Simulation summary

At the r2SCAN+SOC level, Nb$_2$Pt [No. 129] shows a N(E) within ~0.4 eV of E$_F$ of 0.782 states/eV per atom.

According to r2SCAN+SOC, Ag$_8$InSn$_3$ [No. 44] has a N(E) within ~0.4 eV of E$_F$ of 0.230 states/eV per atom.

At the HSE06+D3(BJ) level, GeSe [No. 36] shows a N(E) within ~0.4 eV of E$_F$ of 0.035 states/eV per atom.

At the PBEsol level, CoPt3Si8 [Pm-3m] shows a N(E) within ~0.4 eV of E$_F$ of 0.192 states/eV per atom.